DFT results

Calculations on As₄Be₂GeSi in Pc, monoclinic with hybrid DFT (HSE06) yield a total magnetic moment per atom of 0.00 Bohr magnetons per atom. Calculations on CsSe₅Ta₂₀Te₃ in Cm, monoclinic with r²SCAN+rVV10 yield a total magnetic moment per atom of 0.00 Bohr magnetons per atom. Calculations on gallium phosphate in P2/c, monoclinic with hybrid DFT (HSE06) yield a total magnetic moment per atom of 0.00 Bohr magnetons per atom. Calculations on Sb₂Sn₄Te in R-3m, rhombohedral with r²SCAN+rVV10 yield a total magnetic moment per atom of 0.00 Bohr magnetons per atom. Calculations on BeAu₂O₄ (beryllium gold oxide) in P4/nmm, tetragonal with r²SCAN+rVV10 yield a total magnetic moment per atom of 0.00 Bohr magnetons per atom. With DFT (r2SCAN), we obtain for Cs₃Cu₃O₈Sb₂ in R-3m, rhombohedral a total magnetic moment per atom of 0.00 Bohr magnetons per atom. Calculations on NOZr₄ in I4₁md, tetragonal with DFT (r2SCAN) yield a total magnetic moment per atom of 0.00 Bohr magnetons per atom. Calculations on KNbO₅Si in P2₁/c, monoclinic with DFT (r2SCAN) yield a total magnetic moment per atom of 0.00 Bohr magnetons per atom.